SrMgHfTiO6 in Pmm2
functional: rVV10
remark: doubtful: it includes the strain energy of another functional's geometry
mixing enthalpy with respect to P4mm Sr₂HfTiO₆ and P4mm Mg₂HfTiO₆: -6.600 meV/atom